Task: estimate the r²SCANh result for SrSn<sub>3</sub>S<sub>4</sub> (R3).
Answer: computed least direct gap 2.21 eV, computed band gap with spin-orbit coupling 2.08 eV, density 4.32 g/cm³ and energy above competing phases 23 meV/atom

Q: What does r²SCAN give for LiCoB<sub>4</sub> (Pbam)?
A: The formation energy is -0.15 eV per atom.

Q: What does r²SCAN+rVV10 give for Al2Te5 (I4/m)?
A: The volume is 31.9 Å³ per atom.

Q: What does r²SCAN+U give for Sr<sub>2</sub>AgCu<sub>2</sub>V<sub>3</sub>O<sub>12</sub> (C2/c)?
A: The computed least direct gap is 1.06 eV.

Task: estimate the r²SCAN result for ZnBe3O4 (I-42m) (temperature: 300, grain: 20).
Answer: lattice thermal conductivity along c at 300 K by the Boltzmann equation in r2SCAN 40.78 W/(m K)

Task: estimate the r²SCAN result for the (010) surface of CsPbBi (C222<sub>1</sub>).
Answer: surface energy 0.17 J/m²

Q: What does r²SCAN give for CuGe<sub>3</sub>Si (P-3m1)?
A: The net magnetic moment is 0.00 μB per atom.

Task: estimate the r²SCAN+rVV10 result for RhCdBi (F-43m).
Answer: shear modulus 25 GPa and Young's modulus 68 GPa